Simulation summary

When dissociation of adsorbed cyclo[C(CH(CH3)2)CHCHC(CH3)(O)CHCH] into cyclo[C(CH(CH3)2)CHCC(CH3)(O)CHCH]* and H* on Ru(10-15) is calculated with harmonic transition-state theory on optB88-vdW//rev-vdW-DF2 (remark: the same calculation in rev-vdW-DF2 missed its lab check on barriers), the base-10 logarithm of the forward reaction rate constant in s⁻¹ at 200 °C is 5.9, the base-10 logarithm of the forward reaction rate constant in s⁻¹ at 300 °C is 7.0, the base-10 logarithm of the forward reaction rate constant in s⁻¹ at 400 °C is 7.8 and the log10 of the reverse rate constant in s⁻¹ at 300 °C, per site at unit coverages is 6.1.